First-principles data

According to r²SCAN, HfAl2 (space group P6/mmm) has a shear modulus G of 75 GPa and a Young's modulus of elasticity of 187 GPa.
According to GGA-PBE, EuMoN$_{3}$ (space group No. 221) has a shear modulus G of 103 GPa and a Young's modulus of elasticity of 265 GPa.
According to r²SCAN, EuNi$_{5}$H$_{4}$ (space group No. 65) has a shear modulus G of 57 GPa and a Young's modulus of elasticity of 150 GPa.
At the r²SCAN level, Hf3TaC4 (space group Pm-3m) shows a shear modulus G of 214.8 GPa and a Young's modulus of elasticity of 509 GPa.